PBEsol on r2SCAN geometries gives substitutional indium on an molybdenum site in a-Mo$_2$C (averaged over sites) (remark: not checked against measurements; a learned potential made the glass; only 2 sites gave a value; sites were chosen for an easy hop of the host's atom) a migration energy for exchange with a neighbouring Mo vacancy of 0.39 eV and a ΔQ relative to Mo self-diffusion (ΔE$_m$ − E$_b$, vacancy mechanism, E$_b$ > 0 for attraction) of -1.32 eV.